Computed values

With rev-vdW-DF2, we obtain for *CCHCHO → *CCHCO + *H over Ru(0001) a C–H distance in the transition state, breaking bond of 1.53 Å, a magnitude of the imaginary vibrational wavenumber at the saddle point, slab kept rigid of 711 cm⁻¹, a net charge on the adsorbate at the saddle point (Bader partitioning) of -1.04 e and a zero-point vibrational energy correction to the forward reaction barrier of -0.17 eV.

Calculations on the reaction CH3C(CH2)CH3* → CH3C(CH)CH3* + H* on Rh(111) with rev-vdW-DF2 yield a C–H distance in the transition state, breaking bond of 1.60 Å, a magnitude of the imaginary vibrational wavenumber at the saddle point, slab kept rigid of 802 cm⁻¹, a net charge on the adsorbate at the saddle point (Bader partitioning) of -0.14 e and a zero-point vibrational energy correction to the forward reaction barrier of -0.14 eV.

Calculations on the reaction Mo(N(CH3)2)4* → Mo(CH3NCH2)(N(CH3)2)3* + H* on Mo(111) with rev-vdW-DF2 yield a C–H distance in the transition state, breaking bond of 1.52 Å, a magnitude of the imaginary vibrational wavenumber at the saddle point, slab kept rigid of 843 cm⁻¹, a net charge on the adsorbate at the saddle point (Bader partitioning) of -0.99 e and a zero-point vibrational energy correction to the forward reaction barrier of -0.22 eV.

Calculations on the reaction CH₃CH* + O* → CH₃C* + OH* on the Cu(111) surface with rev-vdW-DF2 yield a C–H distance in the transition state, breaking bond of 1.42 Å, a transition-state H–O distance for the bond being formed of 1.24 Å, a magnitude of the imaginary vibrational wavenumber at the saddle point, slab kept rigid of 1561 cm⁻¹, a net charge on the adsorbate at the saddle point (Bader partitioning) of -1.14 e and a zero-point vibrational energy correction to the forward reaction barrier of -0.14 eV.

Calculations on the reaction Ir(hfac)(CO)2* → Ir(CF3C(O)CC(CF3)O)(CO)2* + H* on Ir(111) (hfac: hexafluoroacetylacetonate) with rev-vdW-DF2 yield a C–H distance in the transition state, breaking bond of 1.47 Å, a magnitude of the imaginary vibrational wavenumber at the saddle point, slab kept rigid of 739 cm⁻¹, a net charge on the adsorbate at the saddle point (Bader partitioning) of -0.45 e and a zero-point vibrational energy correction to the forward reaction barrier of -0.15 eV.

Calculations on CH₃C* → CH₂C* + H* on the Si-terminated Mo₅Si₃(110) surface with rev-vdW-DF2 yield a C–H distance in the transition state, breaking bond of 1.51 Å, a magnitude of the imaginary vibrational wavenumber at the saddle point, slab kept rigid of 786 cm⁻¹, a net charge on the adsorbate at the saddle point (Bader partitioning) of -1.71 e and a zero-point vibrational energy correction to the forward reaction barrier of -0.11 eV.

Calculations on the surface reaction CH₂CCH_ads → CHCCH_ads + H_ads on NiSi(111), Ni/Si termination with rev-vdW-DF2 yield a C–H distance in the transition state, breaking bond of 1.67 Å, a magnitude of the imaginary vibrational wavenumber at the saddle point, slab kept rigid of 988 cm⁻¹, a net charge on the adsorbate at the saddle point (Bader partitioning) of -2.42 e and a zero-point vibrational energy correction to the forward reaction barrier of -0.18 eV.

With rev-vdW-DF2, we obtain for dissociation of adsorbed CH₃CHCH into adsorbed CH₂CHCH and an adsorbed H atom on Ni-terminated δ-Ni₂Si(100) (axes b < a < c) a C–H distance in the transition state, breaking bond of 1.52 Å, a magnitude of the imaginary vibrational wavenumber at the saddle point, slab kept rigid of 889 cm⁻¹, a net charge on the adsorbate at the saddle point (Bader partitioning) of -0.78 e and a zero-point vibrational energy correction to the forward reaction barrier of -0.13 eV.